{"formula": "molybdenum diselenide", "case": "atomically thin sheet, strained -1.5% along both in-plane axes", "xc": "HSE06", "CBM depth below vacuum [eV]": 3.59}